First-principles data

We ran r2SCAN on HSE06 geometries on a C-for-O substitution neighboring a Zn-for-Al substitution in α-alumina (charge -1, spin 1, about C1 symmetry, nucleus: O with 3 Al at 1.81 to 1.97 Å and 1 Zn at 2.16 Å, 2.64 Å from the atom with the most spin) and found that its nuclear quadrupole coupling constant of ¹⁷O is 2.03 MHz and its site spin magnetisation (Voronoi-cell integration) is 0.077 electrons.